amorphous Si94Y6 oxynitride with 94% N by r²SCAN with HSE06's shift (remark: a learned potential made the glass) => calculated Tauc band gap 4.40 eV, optical constant n at 633 nm 2.037
amorphous Al50Si38La12 oxynitride with 10% N by hybrid DFT (HSE06) (remark: a learned potential made the glass) => calculated E$_g$ including tail states 4.88 eV